compound  symmetry  theory  remark  result
Eu4O4SeS  C2/m  r²SCAN  -  DOS near EF (about ±0.4 eV) 0.752 states/eV per atom; spin polarisation near the Fermi level 94.86 %; highest phonon frequency at q = 0 for the cell used in the calculation 445.5 1/cm; maximum spin magnetic moment on a single atom 6.123 μB
Ru6Zn2Si3Ge  I4mm  GGA-PBEsol  -  DOS near EF (about ±0.4 eV) 0.592 states/eV per atom; G_Hill 97.48 GPa; VRH Young's modulus 257.1 GPa; highest phonon frequency at q = 0 for the cell used in the calculation 365.2 1/cm; VRH Poisson's ratio 0.319; speed of sound (longitudinal, polycrystalline) 6.162 km/s
La2TaNb3Ir4  C222  SCAN  -  DOS near EF (about ±0.4 eV) 0.604 states/eV per atom
SrRuFeGe2  F222, No. 22  LDA  -  DOS near EF (about ±0.4 eV) 0.809 states/eV per atom; spin polarisation near the Fermi level -47.62 %; maximum spin magnetic moment on a single atom 1.819 μB
Ga2AlSb3  F222, No. 22  r²SCAN  -  DOS near EF (about ±0.4 eV) 0.370 states/eV per atom
niobium tetrafluoride  I4/mmm, No. 139  rSCAN  -  DOS near EF (about ±0.4 eV) 0.482 states/eV per atom
In6SbPTe4  C2/m  AM05  -  DOS near EF (about ±0.4 eV) 0.311 states/eV per atom
Y3ZnAl2  P4/mmm, No. 123  r²SCAN  -  DOS near EF (about ±0.4 eV) 0.486 states/eV per atom
Y6Ag3AuIn2  I4mm, No. 107  GGA-PBEsol  -  DOS near EF (about ±0.4 eV) 0.792 states/eV per atom; G_Hill 31.39 GPa; VRH Young's modulus 82.63 GPa; highest phonon frequency at q = 0 for the cell used in the calculation 175.9 1/cm; mixing energy relative to Y3Ag2In and Y3Au2In in the P4/mmm structure -2.434 meV/atom; VRH Poisson's ratio 0.316
K2PbBi2  Ibam, No. 72  vdW-DF2  -  DOS near EF (about ±0.4 eV) 0.819 states/eV per atom
CsSbN  C2/m, No. 12  HSEsol  doubtful: the cells may differ in a second way, such as a distortion that only some of them made, so their differences needn't come from the stated change  DOS near EF (about ±0.4 eV) 0.441 states/eV per atom
WVN2  P-6, No. 174  LDA  -  DOS near EF (about ±0.4 eV) 0.465 states/eV per atom
titanium aluminide  Cmcm, No. 63  WC  -  DOS near EF (about ±0.4 eV) 0.858 states/eV per atom
HfNbNi  P4/nmm, No. 129  GGA-PBEsol  -  DOS near EF (about ±0.4 eV) 0.849 states/eV per atom
Zr2VWCo2Si4  C222, No. 21  r²SCAN  -  DOS near EF (about ±0.4 eV) 0.614 states/eV per atom; spin polarisation near the Fermi level 5.27 %; highest phonon frequency at q = 0 for the cell used in the calculation 503.0 1/cm; maximum spin magnetic moment on a single atom 1.415 μB; mixing energy relative to ZrWCoSi2 and ZrVCoSi2 in the I-4m2 structure 5.118 meV/atom
HgMnSeTe  P3m1, No. 156  MS-PBEl  not the ground state  DOS near EF (about ±0.4 eV) 0.051 states/eV per atom; spin polarisation near the Fermi level 20.22 %; maximum spin magnetic moment on a single atom 4.457 μB